Simulation summary

According to LDA, SnSSe in P2_1/m (remark: doubtful: it includes the strain energy of another functional's geometry) has a formation energy of -0.42 eV/atom.